{"formula": "cubic yttrium oxide", "case": "migration of the Mn interstitial, path: the lowest for long-range travel, charge +2", "xc": "r²SCAN", "remark": "a rival form or path lies close; the supercell may bias an open shell's anisotropy; not checked against measurements", "activation energy for migration under hydrostatic strain, volume change -1.5% [eV]": 0.659, "activation energy for migration under hydrostatic strain, volume change +1.5% [eV]": 0.683, "activation energy for migration in the most favorable orientation, (001) biaxial strain of -2% [eV]": 0.581, "activation energy for migration in the most favorable orientation, (001) biaxial strain of +2% [eV]": 0.585, "lowest migration barrier over all orientations with uniaxial stress along [110] giving -1% strain [eV]": 0.628, "lowest migration barrier over all orientations with uniaxial stress along [110] giving +1% strain [eV]": 0.639}
{"formula": "AlAs (aluminum arsenide)", "case": "migration of the B interstitial, path: the lowest for long-range travel, charge -1", "xc": "r²SCAN", "remark": "a rival form or path lies close; not checked against measurements", "activation energy for migration under hydrostatic strain, volume change -1.5% [eV]": 0.388, "activation energy for migration under hydrostatic strain, volume change +1.5% [eV]": 0.481, "activation energy for migration in the most favorable orientation, (001) biaxial strain of -2% [eV]": 0.334, "activation energy for migration in the most favorable orientation, (001) biaxial strain of +2% [eV]": 0.458, "lowest migration barrier over all orientations with uniaxial stress along [110] giving -1% strain [eV]": 0.376, "lowest migration barrier over all orientations with uniaxial stress along [110] giving +1% strain [eV]": 0.345}
{"formula": "alpha-quartz germanium dioxide", "case": "migration of the In interstitial, path: the lowest for long-range travel along one line, charge +3", "xc": "r²SCAN", "remark": "a rival form or path lies close; an unconfirmed saddle; not checked against measurements", "activation energy for migration under hydrostatic strain, volume change -1.5% [eV]": 0.430, "activation energy for migration under hydrostatic strain, volume change +1.5% [eV]": 0.435, "migration energy at -2% biaxial strain in the (001) plane [eV]": 0.421, "migration energy at +2% biaxial strain in the (001) plane [eV]": 0.395, "lowest migration barrier over all orientations with uniaxial stress along [100] giving -1% strain [eV]": 0.450, "lowest migration barrier over all orientations with uniaxial stress along [100] giving +1% strain [eV]": 0.403}